Simulation summary

With HSE06+D3(BJ), we obtain for the O interstitial near the amorphous HfO<sub>2</sub>/monolayer MoS<sub>2</sub> interface (charge-dependent bonding (+1: 1 Hf + 1 O, -2: 3 Hf), 5.5 Å within a-HfO<sub>2</sub> from interface 1) (remark: one site in one model; shallow levels aren't counted; includes a wider rearrangement of the stack; the defect moves or rebonds away from this site; its depth differs with its charge) a stable charge state with the Fermi level at the VBM of monolayer MoS<sub>2</sub> of 0.00 e and an energetically favored charge state for a Fermi energy at the bottom of the conduction band of single-layer MoS<sub>2</sub> of -2 e.